Calculations on Sr3Sc2O6 (I4/mmm) with EV93 yield an electron effective mass m* of 1.46 m₀. Calculations on C10H8N6 (P21/c) (+1.12% [100]/[010] shear strain) with r2SCAN+D4 yield an electron effective mass m* of 6.29 m₀. Calculations on Al2Ga2Sc3N7 (R3m) (+1.2% axial strain in the [11-20] direction) with PBEsol (remark: doubtful: the result may have an error that comes from the set-up or the analysis) yield an electron effective mass m* of 0.38 m₀. Calculations on Zn2Mg4S3Te3 (P3m1) with AM05 yield an electron effective mass m* of 0.20 m₀. With r2SCAN, we obtain for NbRb3O4 (I-42m) ((100) plane strained biaxially by +4.5%, remaining dimensions unchanged) an electron effective mass m* of 0.61 m₀. With HSE12s, we obtain for CuLa2LiO2S2 (P-4m2) an electron effective mass m* of 0.52 m₀. With BLYP, we obtain for MgZn5S4Se2 (P3m1) (at 3 GPa) an electron effective mass m* of 0.17 m₀. Calculations on NbTa3O10 (Cm) ((001) plane strained biaxially by +1.6%, remaining dimensions unchanged) with vdW-DF-cx (remark: doubtful) yield an electron effective mass m* of 0.42 m₀.